Simulation summary

[DFT-PBEsol] ZrFePdSi2 (I-4m2, No. 119), (100) slab, t_film = 5.8 Å (remark: doubtful: it includes the strain energy of another functional's geometry): surface energy γ = 2.47 J/m²
[MACE-MPA-0 (machine-learned potential)] B2 ScAg (Pm-3m), (110) surface, 7.2 Å film: surface energy γ = 1.08 J/m²